Calculated properties

Within PBE, Au1 Ba1 Ca1 Li1 (space group Pmmn, No. 59) is found to have a net moment of 0.00 μB per atom.